First-principles data

formula	space group	case	theory	density of states within about 0.4 eV of the Fermi energy [states/eV per atom]
La6SnO12	R-3	neutral point defect O_i, 38 atoms per supercell	DFT (PBEsol)	0.809